| Crystal | Symmetry | Case | Theory | Remark | Result |
|---|---|---|---|---|---|
| Ge-Si bond-breaking step in wet etching of SiGe (modeled by the Ge(SiH3)(OH)F-SiH3 cluster) by liquid water | - | neat H₂O, 3 added explicit H₂O, direct route other than the lowest-lying one located, no intermediate adduct | ωB97M-V/SMD//B3LYP-D4 | this method missed its lab check; ωB97M-V's barriers for Ge and SiGe are far above those from measured etch rates | Gibbs energy of activation at 25 °C taken as the largest increase from the reactants or any preceding minimum 160.3 kJ mol⁻¹ |
| monoclinic ZrO2 | P21/c | Mn_Zr, net spin moment: 3 μB for charge 0, 4 μB for charge -1 | DD-r²SCAN | - | acceptor ionization energy (0/−) 2.17 eV; Ec − ε(0/−) 3.84 eV |
| Co | P63/mmc | cleavage on the (10-11) plane, cut between atomic planes 1.56 Å apart | DFT (PBEsol) | - | decohesion stress at 0.15 Å opening without atomic relaxation 21.5 GPa; decohesion stress at 0.3 Å opening without atomic relaxation 33.0 GPa; decohesion stress at 0.45 Å opening without atomic relaxation 37.9 GPa; decohesion stress at 0.56 Å opening without atomic relaxation 38.9 GPa; decohesion stress at 0.6 Å opening without atomic relaxation 38.7 GPa; decohesion stress at 0.8 Å opening without atomic relaxation 36.1 GPa |
| monoclinic HfO2 | P21/c | Nb_Hf-La_Hf associate, charge +1, spin 1/2, about C1 symmetry, nucleus: Nb with 7 O at 1.87 to 2.27 Å, part of the defect, 4.62 Å from the atom with the most spin | PBEsol on HSE06 geometries | transition-metal guests' couplings missed their lab check | A_iso(⁹³Nb) -0.49 MHz; dipolar ⁹³Nb hyperfine coupling T (A∥ = A_iso + 2T) 0.17 MHz |
| otherwise H-covered diamond(111) | - | reaction PH2* → PH* + H* (decomposition of an adsorbed fragment; the group's H moves to a surface C atom that is two bonds from its site) at two neighbouring top atoms (C-PH2 and bare C), 0.88 nm² cell | r²SCAN+rVV10 | this method missed its lab check on barriers | barrier height ΔE‡ 0.32 eV; reverse barrier height 1.09 eV |
| 4H-SiC | - | P_C-Mg_Si associate, 4H, q = -1, sites: C (4 Si at 1.89 Å) and Si (4 C at 1.88–1.89 Å) | DFT (r2SCAN) | such values missed their lab check; the frozen core may make Si's shifts 10 to 20% too large | initial-state Si 2p core-level binding-energy shift relative to the perfect crystal, averaged over 3 atoms 2.8 Å from the defect center -0.38 eV; initial-state Si 2p core-level binding-energy shift relative to the perfect crystal, averaged over 3 atoms 3.2 Å from the defect center -0.62 eV; initial-state Si 2p core-level binding-energy shift relative to the perfect crystal, averaged over 3 atoms 3.7 Å from the defect center -0.61 eV |
| OH-terminated α-cristobalite SiO2(101) with 4.9 OH nm⁻² as single silanols | - | reaction O-AlMe2* + H2O2 → O-AlMe(OMe)* + H2O (oxidant's insertion; following O-H* + AlMe3 → O-AlMe2* + CH4; the grafted Al is bonded to one O and one OH of the surface), 1.63 nm² supercell | HSE06-D3(BJ)//r²SCAN+rVV10 with a ωB97M-V cluster correction | not checked against measurements | E_ads before reaction (negative = bound) -0.77 eV; net energy change from isolated reactants to isolated products -4.30 eV; ΔE (separated reactants → adsorbed products, before desorption) -4.89 eV; desorption energy of the gas-phase product 0.59 eV |
| rhombohedral NbLiO3 | R3c | Ag_Nb | DD-RSH-CAM | less sure for a partly filled d or f shell | ε(2−/3−) − Ev 2.70 eV; Ec − ε(2−/3−) 3.49 eV; ε(3−/4−) − Ev 3.49 eV; Ec − ε(3−/4−) 2.70 eV |